[r²SCAN] Ag2TiIn (Fm-3m): total magnetic moment per atom = 0.00 Bohr magnetons per atom
[r²SCAN+rVV10] GeAs2-type silicon diphosphide: density = 2.41 g cm⁻³, energy above the convex hull of competing phases = 23 meV per atom, cohesive energy = 4.12 eV/atom
[r²SCAN+U] MnVO4 (Imma): mean free path at which the normalized cumulative κph reaches 0.5 at 300 K in r²SCAN+U BTE calculations = 28.8 nm, four-phonon scattering fraction for heat-carrying modes at 300 K from the Boltzmann transport equation with r2SCAN+U = 11.1 %, relative increase in r²SCAN+U κph at T = 300 K with isotope scattering switched off = 0.08 %
[isotropic Eliashberg theory in r²SCAN] LaCoAl4 (Pmma): Tc (iso. Eliashberg, r2SCAN, incl. any SOC correction) = 0.0 K
[r²SCAN] Sc3Ga5O12 (Ia-3d): energy separation to the next conduction band at the CBM = 0.23 eV, closest approach in energy of the top valence band to the next lower band around the VBM = 0.00 eV, hole effective mass in the lightest direction = 4.74 m₀, maximum eigenvalue of the hole effective-mass tensor = 4.74 m₀, abs(Ev↑ − Ev↓) = 0.00 eV, splitting between the top two valence bands at the VBM = 0.00 eV
[strained cells' levels (r²SCAN, without spin-orbit coupling)] ZnBeTe2 (P-4m2): deformation potential constant E1 for electrons = 2.0 eV
[r²SCAN] LaYIn6 (P4/mmm): line resistivity at 8 nm linewidth and 300 K (square cross-section, r2SCAN with any spin-orbit coupling correction) = 32.7 μΩ·cm, r2SCAN Drude scattering time τ of electrons at 300 K, including any SOC correction = 8.3 fs, phonon-limited resistivity at 77 K from the Ziman formula (r2SCAN, including any spin-orbit correction) = 3.49 μΩ·cm, unscreened free-carrier plasma energy (r2SCAN meta-GGA, any SOC correction included) = 5.88 eV, d ln ρe-ph/dT at T = 300 K (r2SCAN, SOC-corrected where applicable) = 0.345 % per K, ρ_max/ρ_min over directions (r2SCAN, SOC-corrected where applicable) = 1.01
[r²SCAN] ScPt8P2 (C2/m): density = 15.68 g cm⁻³, cohesive energy = 5.74 eV/atom, DOS(EF) = 0.351 per eV per atom
[r²SCAN+rVV10] NaSbI4 (C2/m), (100) surface: valence band maximum below the vacuum level = 6.46 eV
[DD-r²SCANH with spin-orbit coupling] diindium trioxide (Pbcn): computed electronic band gap = 3.29 eV; vs experiment: In2O3 (Ia-3): band gap 2.7 eV (300 K, indirect)
[r²SCAN] VAl (Cmmm): E_form = -0.31 eV/atom
[r²SCAN+U] MgFe2Mo2O8Cl2 (C2/m): bulk modulus B = 58 GPa
[r²SCAN+DMFT at 600 K with a fixed double counting] Fe7Si (Fm-3m): relative change in ρ at one-tenth of the assumed scattering rate = 19 %, S²σ (paramagnetic, DMFT, T = 600 K) = 0.1 μW/(cm K²), electron thermal conductivity at 600 K from dynamical mean-field theory = 24.6 W/(m·K)
[phonons at Γ and the response to a field (r²SCAN+rVV10)] AsSe2 (P2_1), temperature: 600, bands: hse06, carriers: electrons, doping: 19: static dielectric constant used in AMSET = 14.2, effective polar-mode energy Epo = 16 meV
[HSE06] TlTiO(AsO4) (Pna2_1): computed electronic band gap = 4.36 eV
[r²SCAN] Ni5InAs (P4/mmm): shear modulus μ = 71 GPa, elastic modulus (E) = 187 GPa
[r²SCAN with the coupling to phonons] Sc5SiSe4 (I4/m): r2SCAN electronic specific heat coefficient γ, including any spin-orbit correction = 15.66 mJ/(mol K²)
[DD-r²SCANH with spin-orbit coupling] 2H-YCuO2: computed electronic band gap = 4.56 eV; vs experiment: YCuO2 (phase not stated): optical gap 3.5 eV
[r²SCAN] Sc3Mo4 (R-3m) (remark: the magnetic order is undecided): highest magnetic moment on any atom = 0.28 μ_B, saturation magnetization = 0.09 T, unsigned degree of spin polarisation at EF = 18 %, ferromagnetic stabilization energy relative to the lowest competing magnetic order = 2 meV per magnetic atom
[r²SCAN+rVV10] AgTe5 (Cmcm), (100) surface: surface formation energy = 0.36 J/m^2
[r²SCAN] RbY(TeO3)2 (Pnma): E_form = -2.04 eV/atom
[r²SCAN+U, with PBEsol+U's ε∞] Ra2MnTiO5 (Ima2): low-frequency dielectric constant = 17.6
[r²SCAN+rVV10] MgPt7 (Fm-3m): shear modulus μ = 78 GPa, elastic modulus (E) = 212 GPa
[r²SCAN] monoclinic aluminum orthoniobate (C2/m): density = 4.33 g cm⁻³, energy above the convex hull of competing phases = -27 meV per atom, cohesive energy = 6.66 eV/atom